A Ru atom (bonded to 1 Si at 2.50 Å and 11 Ru at 2.61 to 2.76 Å; bonded to the added Si; 2.1 Å into the electrode from the electrode's outer plane) at Si on Ru's site (in the electrode's outer plane) in a stack of amorphous SiO2 between Ru(0001) electrodes with 1.1 more O per nm² was studied in r2SCAN ΔSCF (remark: atoms' shifts narrowly missed their lab check; one small model of the interface), where its core-level Ru 3d binding-energy shift (relative to the same atom without the defect) equals -0.22 eV.